Simulation summary

m-Hf0.5Zr0.5O2 (001) slab in vacuum (P21/c, 6 cation layers), interleaved Hf and Zr planes, both faces modified with 2 NH-for-O replacement(s) each per 27 Å² cell
functional: r2SCAN+rVV10
remark: not checked against measurements; sensitive to the arrangement of H
mean d(M–O_3c) on the lower-E_vac face: 2.07 Å
mean net Bader charge of O with 3 nearest-neighbor cations at the face with the lower E_vac: -1.30 e